* Co₄SrB₄ (space group P4₂/n): DFT-r2SCAN formation enthalpy -0.2 eV per atom
* Rh₃Y₂Ca₂ (space group R3̄m): DFT-r2SCAN real part of the dielectric function at 633 nm -6.2, imaginary permittivity ε″ at 633 nm 12
* Ca2Ir3PtGa4 (space group P-4m2): DFT-r2SCAN (remark: metallic, and in good metals electrons carry most of the heat) B/G 3.71, longitudinal sound velocity 4.16 km/s, vt 1.85 km/s, average elastic wave velocity vm 2.09 km/s, θ_Debye 237 K, κ_min 0.63 W/m-K
* PuZnBaO₅ (space group C2/c): DFT-r2SCAN calculated energy band gap 0.9 eV
* VTi₄Ge₃ (space group I4/mcm): DFT-r2SCAN formation enthalpy -0.7 eV per atom
* C₇H₇N₅S (space group C2/c): r2SCAN+rVV10 formation enthalpy 0.0 eV per atom
* Al₂Cu₂PtPdZr₂ (space group P4̄m2): DFT-r2SCAN occupation n_4d per Zr atom 3.2, EF-referenced center of mass of the occupied Zr 4d partial DOS -2.72 eV, occupation n_4d per Pd atom 9.2, EF-referenced center of mass of the occupied Pd 4d partial DOS -3.88 eV, occupation n_5d per Pt atom 8.9, EF-referenced center of mass of the occupied Pt 5d partial DOS -4.07 eV
* Zr4AgIn3 (space group I4/mmm): DFT-r2SCAN unscreened free-electron (Drude) plasma energy 3.96 eV, smallest principal value of unscreened ħω_p 2.81 eV, lowest-energy plasmon 13.91 eV, solar absorptance αs (opaque) 45 %, visible light transmittance of a 10 nm film 31 %, energy width ΔE of the hyperbolic window 0.00 eV